Calculated properties

In6N2P3Sb (Pm, monoclinic)
functional: DFT-LDA
density of states within about 0.4 eV of the Fermi level: 0.112 states/eV per atom

CrNi7 (P-6m2, hexagonal), Au substitutional on Ni (site 3 of 3), 1 in 21
functional: MS-B86bl
density of states within about 0.4 eV of the Fermi level: 1.290 states/eV per atom
spin polarisation near the Fermi level: -21.01 %
net spin moment of the cell: 19.57 μB
largest spin moment on one atom: 2.545 μB

VNbO4 (C2/m)
functional: PBEsol+DMFT
calculated band gap: 1.2 eV

AlB2P3 (P63mc), Ge substituting for B (site 2 of 2), 1 in 16
functional: r2SCAN+D3(BJ)
substitution energy: 1.7 eV

Zr2Zn2GaAl, (11-20)-oriented film, about 8 Å thick, with Mg for the outermost Al
functional: DFT (PBEsol)
work function: 4.3 eV

Na2TiF6 (P-31m), neutral Na vacancy, 27-atom cell
functional: optB86b-vdW
net spin moment of the cell: 1 μB
largest spin moment on one atom: 0.150 μB

TiVFeCo (F-43m, cubic), neutral Co on the vanadium site, 32-atom cell, from the pure elements
functional: DFT (r2SCAN)
remark: doubtful
defect formation energy: 0.3 eV

MgLa2InN (P4/mmm), neutral In interstitial, 30-atom cell
functional: hybrid DFT (HSE06)
density of states within about 0.4 eV of the Fermi level: 0.301 states/eV per atom